Formula & Space group & System & Functional & Result \\
\hline
omega-phase titanium & - & sheared by +2.4% between the [11-20] and [1-100] axes & OFR2 & DOS within ~0.2 eV of E$_{F}$ 0.899 states/eV per atom; ⟨v$_{F}$⟩ 2.130 10⁵ m/s; strain energy per atom 2.034 meV/atom; shear stress 1.572 GPa \\
CoFeSi & P6$_{3}$/mmc, #194 & - & PBEsol+SOC & DOS within ~0.2 eV of E$_{F}$ 1.041 states/eV per atom; largest single-site spin moment (m$_{max}$) 1.874 Bohr magnetons; largest single-atom μ$_{orb}$ (magnitude) 0.058 Bohr magnetons \\